Crystal & Symmetry & System & Functional & Result \\
\hline
InSc$_{2}$ & #194 & ε$_{biax}$ = -1.2% in the (10$\bar{1}$0) plane & PET-OMAD-S (machine-learned potential) & strain-induced change in total energy 2.321 meV atom⁻¹; mean in-plane normal stress in the tension-positive convention -1.442 GPa \\
FeGeIr$_{2}$Ni$_{4}$ & #123 & - & MACE-MPA-0 (machine-learned potential) & E$_{form}$ -0.11 eV atom⁻¹ \\